## Q³ α-cristobalite SiO2(101) surface (4.9 SiOH nm⁻²), band of the O-H stretch of hydrogen-bonded OH bonded to Hf and Si (one mode per cell) at the reacting site before the step O-HfCl3* + O → O-HfOCl2* + Cl (earlier: HfCl4 binds at O-H and loses Cl as HCl), lateral cell size 1.6 nm²
DFT-PBEsol results
remark: not checked against measurements
infrared intensity (per cell, field normal to the surface): 2.2 km/mol

## uncovered (110) face of tungsten, band of the scissor of CH2 bonded to C and Ru (mixed with the C-C stretch of CH2 bonded to C and Ru; 2 modes per cell) at the reacting site after the step Ru(dmbd)(CO)3 → Ru(dmbd)(CO)2* + CO* (dmbd = 2,3-dimethylbutadiene), lateral cell size 1.1 nm²
r²SCAN+rVV10 results
remark: not checked against measurements; the product may have lower forms
infrared intensity (per cell, field normal to the surface): 0.7 km/mol

## β-Si3N4(0001) with 6.0 NH2 and 6.0 NH per nm², band of the N-H stretch of hydrogen-bonded NH bonded to two Si (one mode per cell) at the reacting site after the step N-H* + HfI4 → N-HfI3* + HI, 1.5 nm² cell
r²SCAN+rVV10 results
remark: not checked against measurements; the product may have lower forms
infrared intensity (per cell, field normal to the surface): 36 km/mol

## pristine Si(001)(2×1), band of the umbrella of SiH3 bonded to Si (mixed with the wag of SiH2 bonded to C and Si; one mode per cell) at the reacting site after the step Si2H6(g) → Si2H5* + H* (at the two atoms of one dimer (bare Si and bare C)), lateral cell size 2.4 nm²
DFT-PBEsol results
remark: not checked against measurements; the product may have lower forms
infrared intensity (per cell, field normal to the surface): 1.2 km/mol

## uncovered (110) face of molybdenum, band of the antisymmetric deformation of CH3 bonded to N (the higher in wavenumber of 2 such; 2 modes per cell) at the reacting site after the step SiMe3(NMe2) → SiMe3* + NMe2*, lateral cell size 1.1 nm²
DFT-PBEsol results
remark: not checked against measurements; the product may have lower forms
infrared intensity (per cell, field normal to the surface): 5.0 km/mol

## hydroxylated (001) surface of monoclinic HfO2 with 7.6 bridging OH groups per nm², band of the O-H stretch of weakly hydrogen-bonded OH bonded to two Hf (one mode per cell) at the reacting site before the step O-H* + O-MoO2Cl* → (O)2MoO2* + HCl (earlier: MoO2Cl2 binds at O-H and loses Cl as HCl), lateral cell size 1.1 nm²
DFT-PBEsol results
remark: not checked against measurements
infrared intensity (per cell, field normal to the surface): 39 km/mol

## bare Ir(111), band of the rock of CH3 bonded to N (mixed with the antisymmetric N-C stretch of CH3 bonded to N; the 3rd highest in wavenumber of 4 such; 5 modes per cell) at the reacting site after the step Hf(NMe2)4 → Hf(NMe2)3* + NMe2*, 1.0 nm² cell
DFT-PBEsol results
remark: not checked against measurements; the product may have lower forms
infrared intensity (per cell, field normal to the surface): 0.4 km/mol

## amorphous InGaZnO4 with 6.9 OH per nm², band of the scissor of SiH2 bonded to two O (mixed with the bend of OH bonded to Ga and In; one mode per cell) at the reacting site after the step O-SiH2(NEt2)* + H2O → O-SiH2(OH)* + HNEt2 (earlier: SiH2(NEt2)2 binds at O-H and loses NEt2 as HNEt2), 1.2 nm² cell
DFT-PBEsol results
remark: not checked against measurements; one small patch, and a learned potential made the glass; the product may have lower forms
infrared intensity (per cell, field normal to the surface): 2.0 km/mol